DFT results

- MgSc2ZrN4 (space group I-42m): mBEEF formation energy from the elements -1.60 eV per atom
- MoCu2Al (space group P63/mmc): HSE06 hybrid DFT (remark: doubtful: it includes the strain energy of another functional's geometry) formation energy from the elements 0.24 eV per atom
- AgSbTe (space group C2/c): GGA-PBEsol formation energy from the elements -0.01 eV per atom
- TiWB (space group Cmcm): HSE06 hybrid DFT formation energy from the elements -0.63 eV per atom
- RbSbTe2 (space group R3m): PBEsol+D3(BJ) (remark: doubtful: it includes the strain energy of another functional's geometry) formation energy from the elements -0.46 eV per atom
- MgZn4S3Te2 (space group Cm): r2SCAN meta-GGA formation energy from the elements -0.90 eV per atom
- AgCuGa2 (space group Pmm2): r2SCAN+rVV10 formation energy from the elements 0.07 eV per atom
- Y2CF2 (space group P-3m1): r2SCAN meta-GGA formation energy from the elements -2.74 eV per atom
- Zn2Si (space group Immm): HSE06 hybrid DFT formation energy from the elements 0.28 eV per atom
- Mg2Cd2S3Se (space group Cm): optB88-vdW (remark: doubtful: it includes the strain energy of another functional's geometry) formation energy from the elements -1.14 eV per atom
- NbNi4Al5 (space group P4/mmm): r2SCAN meta-GGA formation energy from the elements -0.63 eV per atom
- Hf4CuGeN2 (space group P-6m2): MACE-MPA-0 (machine-learned potential) formation energy from the elements -1.02 eV per atom
- MgNi3Ag2 (space group P-3m1): r2SCAN meta-GGA formation energy from the elements 0.18 eV per atom
- CuC2N3 (space group Cmcm): rVV10 formation energy from the elements 0.24 eV per atom
- BeTe (space group F-43m): GGA-PBEsol formation energy from the elements -0.35 eV per atom
- ZnTe (space group I4/m): r2SCAN meta-GGA formation energy from the elements -0.43 eV per atom; vs expt.: ZnTe (cubic, F-43m): formation enthalpy -0.622 eV/atom